Relaxed structures from a DFT study of SiI2OCH(CH2N(CH3)2)(CH3) adsorbed on Ni/Si-terminated NiSi(010) (axes b < a < c)

They can include metastable forms and reference structures, such as a clean host or a free molecule. Learned potentials proposed many of the starting structures, and made any amorphous part.

A slab (C5H12I2NNi60OSi61), relaxed in rev-vdW-DF2 with the first 48 atoms held:
142
Lattice="15.2252 0 0 -4.7476 11.3801 0 0 0 25" pbc="T T F"
Ni 6.304 1.151 6
Ni 13.917 1.151 6
Ni 0.941 2.584 6
Ni 8.554 2.584 6
Si 3.21 2.788 6
Si 10.822 2.788 6
Si -1.292 3.429 6
Si 6.32 3.429 6
Ni 2.184 4.944 6
Ni 9.797 4.944 6
Ni 4.434 6.378 6
Ni 12.046 6.378 6
Si -0.91 6.582 6
Si 6.702 6.582 6
Si 2.2 7.222 6
Si 9.813 7.222 6
Ni -1.936 8.738 6
Ni 5.677 8.738 6
Ni 0.314 10.171 6
Ni 7.926 10.171 6
Si 2.582 10.375 6
Si 10.195 10.375 6
Si -1.92 11.015 6
Si 5.693 11.015 6
Si 4.785 0.365 7.682
Si 12.397 0.365 7.682
Si 0.283 1.005 7.682
Si 7.895 1.005 7.682
Ni 2.552 1.209 7.682
Ni 10.164 1.209 7.682
Ni 4.801 2.643 7.682
Ni 12.414 2.643 7.682
Si 0.665 4.158 7.682
Si 8.277 4.158 7.682
Si 3.775 4.798 7.682
Si 11.388 4.798 7.682
Ni -1.569 5.003 7.682
Ni 6.044 5.003 7.682
Ni 0.681 6.436 7.682
Ni 8.294 6.436 7.682
Si 4.157 7.952 7.682
Si 11.77 7.952 7.682
Si -0.345 8.592 7.682
Si 7.268 8.592 7.682
Ni 1.924 8.796 7.682
Ni 9.537 8.796 7.682
Ni -3.439 10.229 7.682
Ni 4.174 10.229 7.682
Si 10.7 2.917 9.201
Si -1.162 3.318 9.217
Si -1.033 6.688 9.22
Si 2.318 7.106 9.211
Si 2.45 10.488 9.199
Si 5.812 10.883 9.201
Ni 13.999 1.052 9.414
Ni 6.214 1.206 9.386
Ni 1.006 2.51 9.402
Ni 8.46 2.634 9.37
Si 3.278 2.715 9.438
Si 6.245 3.49 9.442
Ni 2.249 4.852 9.401
Ni 9.72 4.997 9.377
Ni 4.478 6.292 9.384
Ni 11.945 6.423 9.402
Si 6.738 6.493 9.391
Si 9.745 7.29 9.427
Ni 5.714 8.624 9.388
Ni -2.024 8.79 9.385
Ni 7.997 10.097 9.376
Ni 0.213 10.22 9.366
Si -2.013 11.072 9.442
Si 10.277 10.282 9.454
Ni 10.171 1.198 10.609
Ni 12.397 2.668 10.648
Ni 1.937 8.778 10.648
Ni 4.137 10.224 10.634
Ni -1.571 4.98 10.673
Ni 0.662 6.462 10.671
Si 12.308 0.42 10.885
Si 7.937 0.923 10.908
Si 0.588 4.212 10.934
Si -0.305 8.54 10.928
Si 11.385 4.703 10.99
Si 4.06 7.936 10.979
Ni 8.252 6.432 11.132
Si 7.251 8.652 11.148
Si 4.866 0.34 11.198
Si 0.26 1.03 11.243
Si 8.421 4.129 11.216
Si 11.89 7.952 11.204
Ni 2.573 1.144 11.268
Ni 4.74 2.665 11.261
Ni 6.104 4.928 11.281
Si 3.794 4.975 11.265
Ni 9.552 8.739 11.298
Ni -3.51 10.236 11.331
Ni 13.563 1.385 12.531
Ni 8.869 2.224 12.536
Ni 12.341 6.079 12.534
Si 10.123 6.843 12.522
Ni 5.365 9.017 12.472
Ni 6.54 0.853 12.625
Si 11.198 2.557 12.631
Ni 0.651 2.77 12.611
Si 2.866 3.083 12.623
Si 6.632 3.085 12.64
Si -1.481 3.734 12.626
Ni 1.856 5.229 12.552
Si -0.56 6.399 12.645
Si 6.419 6.857 12.592
Si 1.965 7.575 12.628
Ni 0.63 9.845 12.567
Si 2.95 10.194 12.632
Ni 7.579 10.386 12.569
Si 5.43 11.354 12.573
Ni -1.683 8.451 12.656
Si -1.583 10.691 12.684
Ni 10.024 4.608 12.809
Ni 4.133 6.645 12.842
Si 9.808 10.577 12.778
H 7.424 9.585 14.271
H -3.405 8.995 14.525
H -3.239 11.377 14.736
Si 7.249 6.795 14.767
N 10.167 10.285 14.832
H 10.268 8.162 14.864
H 0.047 0.994 15.019
C 10.896 9.021 15.12
C 0.548 0.048 15.268
C 7.712 9.459 15.349
I 8.812 4.861 15.354
H 13.287 0.009 15.553
I 4.821 6.209 15.566
O 7.989 8.06 15.561
C 8.908 10.358 15.66
H 5.641 9.296 15.937
H 6.28 10.953 15.989
H 11.144 8.978 16.194
C 6.523 9.899 16.191
H -4.024 11.363 16.354
H 9.213 10.204 16.712
H 6.741 9.773 17.262

A slab (C5H12I2NNi60OSi61), relaxed in rev-vdW-DF2 with the first 48 atoms held:
142
Lattice="15.2252 0 0 -4.7476 11.3801 0 0 0 25" pbc="T T F"
Ni 6.304 1.151 6
Ni 13.917 1.151 6
Ni 0.941 2.584 6
Ni 8.554 2.584 6
Si 3.21 2.788 6
Si 10.822 2.788 6
Si -1.292 3.429 6
Si 6.32 3.429 6
Ni 2.184 4.944 6
Ni 9.797 4.944 6
Ni 4.434 6.378 6
Ni 12.046 6.378 6
Si -0.91 6.582 6
Si 6.702 6.582 6
Si 2.2 7.222 6
Si 9.813 7.222 6
Ni -1.936 8.738 6
Ni 5.677 8.738 6
Ni 0.314 10.171 6
Ni 7.926 10.171 6
Si 2.582 10.375 6
Si 10.195 10.375 6
Si -1.92 11.015 6
Si 5.693 11.015 6
Si 4.785 0.365 7.682
Si 12.397 0.365 7.682
Si 0.283 1.005 7.682
Si 7.895 1.005 7.682
Ni 2.552 1.209 7.682
Ni 10.164 1.209 7.682
Ni 4.801 2.643 7.682
Ni 12.414 2.643 7.682
Si 0.665 4.158 7.682
Si 8.277 4.158 7.682
Si 3.775 4.798 7.682
Si 11.388 4.798 7.682
Ni -1.569 5.003 7.682
Ni 6.044 5.003 7.682
Ni 0.681 6.436 7.682
Ni 8.294 6.436 7.682
Si 4.157 7.952 7.682
Si 11.77 7.952 7.682
Si -0.345 8.592 7.682
Si 7.268 8.592 7.682
Ni 1.924 8.796 7.682
Ni 9.537 8.796 7.682
Ni -3.439 10.229 7.682
Ni 4.174 10.229 7.682
Si 10.694 2.917 9.2
Si -1.161 3.312 9.212
Si -1.04 6.688 9.217
Si 2.317 7.108 9.209
Si 2.453 10.492 9.2
Si 5.815 10.888 9.201
Ni 13.997 1.047 9.412
Ni 6.217 1.21 9.384
Ni 1.005 2.505 9.397
Ni 8.455 2.639 9.377
Si 3.277 2.708 9.438
Ni 2.243 4.85 9.381
Ni 9.712 4.998 9.381
Ni 4.483 6.294 9.389
Ni 11.938 6.423 9.405
Si 6.748 6.488 9.409
Si 9.732 7.289 9.436
Ni 5.726 8.631 9.385
Ni -2.023 8.791 9.38
Ni 7.992 10.09 9.386
Ni 0.215 10.22 9.365
Si 10.272 10.28 9.45
Si -2.01 11.072 9.438
Si 6.242 3.5 9.456
Ni 10.169 1.199 10.618
Ni 12.396 2.661 10.635
Ni 1.938 8.785 10.648
Ni 4.147 10.242 10.64
Ni -1.572 4.974 10.662
Ni 0.661 6.456 10.657
Si 12.308 0.416 10.889
Si 7.931 0.932 10.916
Si 0.587 4.206 10.925
Si 4.071 7.976 10.93
Si -0.3 8.533 10.922
Si 11.385 4.697 10.986
Si 4.876 0.337 11.194
Si 0.262 1.034 11.238
Si 8.414 4.133 11.229
Si 3.775 4.895 11.215
Ni 8.24 6.434 11.18
Si 11.895 7.959 11.198
Si 7.232 8.617 11.18
Ni 2.575 1.141 11.265
Ni 4.743 2.653 11.261
Ni 6.09 4.934 11.318
Ni 9.547 8.741 11.302
Ni -3.505 10.239 11.315
Ni 13.565 1.389 12.525
Ni 8.864 2.232 12.543
Ni 1.861 5.22 12.533
Ni 12.352 6.082 12.519
Si 10.137 6.841 12.506
Ni 5.343 9 12.502
Ni 6.539 0.853 12.635
Si 11.198 2.55 12.616
Ni 0.651 2.774 12.608
Si -1.482 3.737 12.62
Si -0.547 6.396 12.637
Si 1.987 7.564 12.626
Ni 0.631 9.842 12.561
Si 2.95 10.191 12.637
Ni 7.593 10.372 12.564
Si 5.444 11.343 12.579
Si 2.87 3.065 12.653
Si 6.625 3.089 12.662
Ni 4.136 6.6 12.669
Si 6.417 6.833 12.71
Ni -1.675 8.446 12.652
Si -1.576 10.685 12.665
Ni 10.041 4.608 12.814
Si 9.825 10.586 12.768
H 7.513 9.592 14.263
H -3.308 9.067 14.509
H 1.562 0.066 14.677
H 10.378 8.204 14.834
N 10.238 10.326 14.802
Si 7.329 6.772 14.881
H 0.091 1.042 14.978
C 10.988 9.074 15.096
C 0.609 0.103 15.222
I 9.02 4.885 15.313
C 7.815 9.462 15.338
H 13.348 0.035 15.527
O 8.149 8.078 15.524
C 8.987 10.39 15.641
H 5.74 9.272 15.917
H 6.376 10.926 16.022
H 11.226 9.036 16.172
C 6.621 9.867 16.191
H 0.8 0.043 16.305
I 5.344 6.148 16.295
H 9.302 10.25 16.692
H 6.835 9.707 17.258

A slab (C5H12I2NNi60OSi61), relaxed in rev-vdW-DF2 with the first 48 atoms held:
142
Lattice="15.2252 0 0 -4.7476 11.3801 0 0 0 25" pbc="T T F"
Ni 6.304 1.151 6
Ni 13.917 1.151 6
Ni 0.941 2.584 6
Ni 8.554 2.584 6
Si 3.21 2.788 6
Si 10.822 2.788 6
Si -1.292 3.429 6
Si 6.32 3.429 6
Ni 2.184 4.944 6
Ni 9.797 4.944 6
Ni 4.434 6.378 6
Ni 12.046 6.378 6
Si -0.91 6.582 6
Si 6.702 6.582 6
Si 2.2 7.222 6
Si 9.813 7.222 6
Ni -1.936 8.738 6
Ni 5.677 8.738 6
Ni 0.314 10.171 6
Ni 7.926 10.171 6
Si 2.582 10.375 6
Si 10.195 10.375 6
Si -1.92 11.015 6
Si 5.693 11.015 6
Si 4.785 0.365 7.682
Si 12.397 0.365 7.682
Si 0.283 1.005 7.682
Si 7.895 1.005 7.682
Ni 2.552 1.209 7.682
Ni 10.164 1.209 7.682
Ni 4.801 2.643 7.682
Ni 12.414 2.643 7.682
Si 0.665 4.158 7.682
Si 8.277 4.158 7.682
Si 3.775 4.798 7.682
Si 11.388 4.798 7.682
Ni -1.569 5.003 7.682
Ni 6.044 5.003 7.682
Ni 0.681 6.436 7.682
Ni 8.294 6.436 7.682
Si 4.157 7.952 7.682
Si 11.77 7.952 7.682
Si -0.345 8.592 7.682
Si 7.268 8.592 7.682
Ni 1.924 8.796 7.682
Ni 9.537 8.796 7.682
Ni -3.439 10.229 7.682
Ni 4.174 10.229 7.682
Si 3.089 2.893 9.212
Si 6.438 3.296 9.194
Si 6.548 6.712 9.182
Si 9.956 7.121 9.209
Si 10.055 10.477 9.212
Si -1.787 10.908 9.208
Ni 6.346 1.048 9.352
Ni 13.819 1.19 9.412
Ni 8.618 2.488 9.404
Ni 0.846 2.625 9.372
Si -1.381 3.474 9.439
Ni 9.884 4.841 9.399
Ni 2.101 4.991 9.386
Ni 12.116 6.303 9.386
Ni 4.32 6.436 9.392
Si -0.837 6.495 9.441
Si 2.111 7.28 9.443
Ni -1.868 8.646 9.375
Ni 5.581 8.804 9.396
Ni 0.371 10.089 9.386
Ni 7.806 10.221 9.403
Si 2.644 10.285 9.438
Si 5.59 11.088 9.448
Si 10.899 2.691 9.453
Ni 8.274 6.446 10.548
Ni 6.045 4.981 10.617
Ni -3.445 10.245 10.621
Ni 2.577 1.189 10.668
Ni 4.783 2.651 10.666
Ni 9.533 8.784 10.689
Si 4.729 0.394 10.939
Si 0.335 0.932 10.932
Si 8.188 4.2 10.868
Si 3.807 4.721 10.926
Si 11.705 8 10.915
Si 7.287 8.489 10.957
Si 12.462 0.305 11.247
Si 7.827 1.049 11.186
Si 0.75 4.122 11.202
Si 11.378 4.839 11.214
Si -0.365 8.667 11.213
Ni 10.158 1.157 11.308
Ni 12.343 2.63 11.324
Ni -1.542 4.922 11.265
Ni 0.627 6.435 11.264
Si 4.328 7.956 11.255
Ni 1.952 8.729 11.28
Ni 4.071 10.25 11.294
Ni 9.416 5.248 12.467
Ni 4.753 6.044 12.529
Si 7.108 6.246 12.52
Ni 14.154 0.805 12.648
Ni 5.973 1.417 12.569
Ni 1.253 2.244 12.568
Si 3.567 2.613 12.647
Ni 8.221 2.788 12.562
Si -0.958 3.047 12.649
Si 6.088 3.751 12.608
Ni 2.41 4.652 12.641
Ni 11.762 6.57 12.602
Si 2.522 6.889 12.638
Si 9.65 7.547 12.626
Ni -2.292 9.017 12.558
Si 10.62 10.184 12.615
Ni 0.014 10.371 12.645
Si 5.925 10.654 12.603
Si -2.104 11.36 12.648
Si 10.444 3.099 12.732
Si -1.245 6.851 12.668
Ni 8.315 9.736 12.702
Si 2.242 10.632 12.749
Ni 6.04 8.351 12.819
H 9.462 1.136 14.404
O 6.133 11.07 14.385
H 12.851 3.87 14.678
H 11.623 5.176 14.685
Si 7.446 9.818 14.716
H 12.206 1.63 14.846
N 10.834 3.212 14.798
C 10.225 0.779 15.121
C 11.899 4.2 15.114
H 9.34 4.68 15.103
H 8.741 3.011 15.201
C 11.26 1.889 15.348
C 9.581 3.67 15.462
I 5.727 8.012 15.514
H 4.065 10.856 16.103
H 12.003 4.29 16.208
C 9.541 0.254 16.366
H 11.473 2.018 16.423
H 9.736 3.678 16.554
H 9 1.081 16.851
I 8.568 10.62 16.858
H 5.516 11.225 17.085

A slab (C5H12I2NNi60OSi61), relaxed in rev-vdW-DF2 with the first 48 atoms held:
142
Lattice="15.2252 0 0 -4.7476 11.3801 0 0 0 25" pbc="T T F"
Ni 6.304 1.151 6
Ni 13.917 1.151 6
Ni 0.941 2.584 6
Ni 8.554 2.584 6
Si 3.21 2.788 6
Si 10.822 2.788 6
Si -1.292 3.429 6
Si 6.32 3.429 6
Ni 2.184 4.944 6
Ni 9.797 4.944 6
Ni 4.434 6.378 6
Ni 12.046 6.378 6
Si -0.91 6.582 6
Si 6.702 6.582 6
Si 2.2 7.222 6
Si 9.813 7.222 6
Ni -1.936 8.738 6
Ni 5.677 8.738 6
Ni 0.314 10.171 6
Ni 7.926 10.171 6
Si 2.582 10.375 6
Si 10.195 10.375 6
Si -1.92 11.015 6
Si 5.693 11.015 6
Si 4.785 0.365 7.682
Si 12.397 0.365 7.682
Si 0.283 1.005 7.682
Si 7.895 1.005 7.682
Ni 2.552 1.209 7.682
Ni 10.164 1.209 7.682
Ni 4.801 2.643 7.682
Ni 12.414 2.643 7.682
Si 0.665 4.158 7.682
Si 8.277 4.158 7.682
Si 3.775 4.798 7.682
Si 11.388 4.798 7.682
Ni -1.569 5.003 7.682
Ni 6.044 5.003 7.682
Ni 0.681 6.436 7.682
Ni 8.294 6.436 7.682
Si 4.157 7.952 7.682
Si 11.77 7.952 7.682
Si -0.345 8.592 7.682
Si 7.268 8.592 7.682
Ni 1.924 8.796 7.682
Ni 9.537 8.796 7.682
Ni -3.439 10.229 7.682
Ni 4.174 10.229 7.682
Si 10.7 2.907 9.213
Si -1.174 3.307 9.218
Si -1.033 6.689 9.207
Si 2.324 7.092 9.201
Si 2.44 10.501 9.186
Si 5.836 10.891 9.198
Ni 13.972 1.043 9.406
Ni 6.208 1.218 9.398
Ni 1.008 2.51 9.375
Ni 8.447 2.656 9.407
Ni 2.244 4.84 9.379
Ni 9.707 4.995 9.395
Ni 4.494 6.285 9.402
Ni 11.954 6.418 9.363
Si 6.764 6.497 9.432
Si 9.731 7.272 9.425
Ni 5.745 8.633 9.394
Ni -2.021 8.784 9.379
Ni 7.988 10.09 9.384
Ni 0.205 10.218 9.362
Si 10.259 10.291 9.428
Si -2.01 11.067 9.429
Si 3.295 2.701 9.457
Si 6.216 3.509 9.472
Ni 10.189 1.188 10.632
Ni 1.925 8.779 10.609
Ni 4.152 10.247 10.59
Ni 12.392 2.635 10.667
Ni -1.55 4.984 10.66
Ni 0.661 6.447 10.651
Si 7.954 0.923 10.889
Si 0.591 4.188 10.93
Si 11.443 4.727 10.917
Si 4.074 7.996 10.912
Si -0.313 8.522 10.921
Si 12.304 0.352 10.986
Si 4.848 0.329 11.195
Si 0.285 1.125 11.192
Si 8.308 4.144 11.227
Si 3.746 4.888 11.22
Ni 8.23 6.457 11.247
Si 11.854 7.921 11.189
Si 7.233 8.7 11.246
Ni 9.556 8.735 11.223
Ni 2.578 1.134 11.263
Ni 4.74 2.651 11.336
Ni -3.489 10.23 11.25
Ni 6.057 4.93 11.367
Ni 13.602 1.414 12.529
Ni 8.833 2.256 12.516
Ni 1.841 5.224 12.543
Ni 5.274 9.058 12.521
Ni 0.63 9.84 12.533
Si 9.832 10.666 12.548
Si 10.199 0.004 12.624
Ni 6.559 0.809 12.58
Si 11.153 2.622 12.624
Si -1.527 3.766 12.639
Ni 10.014 4.669 12.597
Ni 12.336 6.06 12.551
Si -0.565 6.395 12.629
Ni 4.08 6.622 12.643
Si 10.116 6.91 12.647
Si 1.939 7.573 12.598
Ni -1.709 8.443 12.632
Si 2.961 10.143 12.589
Ni 0.612 2.808 12.664
Si 2.831 3.053 12.656
Si 6.349 6.876 12.679
Si -1.618 10.681 12.693
Si 6.588 3.068 12.783
Ni 7.594 10.378 12.803
H 8.27 5.114 14.272
H 5.182 5.038 14.662
H 5.028 1.502 14.758
N 6.279 3.222 14.856
H 4.2 3.587 14.914
H 6.77 1.153 15.04
Si 6.732 7.248 14.963
C 5.128 4.094 15.212
C 5.936 1.831 15.282
H 8.287 2.839 15.309
I 8.14 9.365 15.316
C 8.141 4.961 15.366
C 7.533 3.588 15.603
H 10.194 4.303 15.632
O 7.288 5.997 15.899
H 9.932 6.043 15.891
I 4.545 7.815 16.038
C 9.498 5.046 16.05
H 5.119 4.29 16.294
H 5.758 1.819 16.37
H 7.316 3.473 16.681
H 9.392 4.877 17.133
